Simulation summary

[DFT (r2SCAN)] tetragonal YAlN2 [I-42d]: net spin moment = 0.00 μB per atom
[DFT (r2SCAN)] trigonal Th2ZrO6 (01-12) [P-3m1]: surface formation energy = 1.02 J/m²
[DFT (r2SCAN)] monoclinic MnTi7O16 [P2_1/m]: B0 = 196 GPa
[r²SCAN+U] Ti5W7O20(PO4)8 [P-1]: shear modulus G = 61 GPa, Young's modulus of elasticity = 134 GPa